GGA-PBEsol gives In incorporated on the Al sublattice in Al₄Ag₈Y [#12] (1/8 substitution) a unit cell dimension a of 10.66 Å, a lattice constant b of 9.204 Å, a c-axis length of 5.345 Å, an avg. dopant–NN distance (10 neighbors) of 2.792 Å and a relative variation of the volume per atom of 1.745 %.

r²SCAN gives the (101̄0) surface of Nb₂ScB₆ [#191] (thickness t = 9.3 Å) a work function φ of 4.90 eV.

r²SCAN gives the (11-20) surface of Sr2CuSi [R3m] (8.3 Å film) a mean nearest-neighbour distance of 2.693 Å, a slab thickness d between the centres of the outermost atoms of 6.524 Å and a shortest interatomic contact of 2.298 Å.

GGA-PBEsol predicts that the (010) surface of AlAu [#62] (thickness t = 5.3 Å) has a work function φ of 4.25 eV.

LDA gives TiHf₂Te₆ [#12] (remark: doubtful: it includes the strain energy of another functional's geometry) a formation enthalpy of -0.73 eV/atom.

GGA-PBEsol predicts that NiPd₂Sc₃ [#164] has a bulk modulus of 123 GPa.

r²SCAN predicts that the (010) surface of RuTa₅ [#65] (thickness t = 6.8 Å) has a surface energy γ of 2.92 J m-2.

HSE06 gives MoRu4Co [P-6m2] an average DOS within approximately ±0.2 eV of the Fermi level of 0.746 states/eV per atom, a degree of spin polarisation around E_F of -11.38 % and a maximum local spin moment of 2.174 μ_B.

GGA-PBEsol predicts that ZnNbTi₂ [#139] has a bulk modulus of 136 GPa.

rev-vdW-DF2 gives Mo₂W₂S₂Te₅Se [#8] an atomic volume of 23.5 Å^3/atom.

GGA-PBEsol gives a neutral Zn antisite on the Cd site (site 1 of 2) in Zn₃Cd₂Mg₃O₈ [#156] (64-site supercell, all Δμ = 0 relative to the elemental phases) a formation enthalpy of -1.11 eV.

GGA-PBEsol predicts that Zr substituting for U in UNi2Al3 [Cmmm] (1 in 6) has a unit cell dimension a of 5.119 Å, a lattice constant b of 8.866 Å, a c-axis length of 3.975 Å, an avg. dopant–NN distance (18 neighbors) of 3.138 Å and a relative variation of the volume per atom of -0.655 %.